Pb2OBrF (space group Cmme) by r2SCAN shifted to the HSE06 gap → refractive index extrapolated to infinite wavelength 2.18, electronic part of the relative permittivity (ε_el) 4.76, 589 nm refractive index 2.27, birefringence Δn at long wavelengths 0.042, double refraction for 589 nm light 0.047, Abbe's number 19
Cs2CeInBr6 (space group Pmmn) by r2SCAN+U → formation energy per atom -1.87 eV/atom